When Hf2Mo2N3 (space group R3m) is calculated with DFT-PBEsol, the V/N is 12.0 Å^3/atom.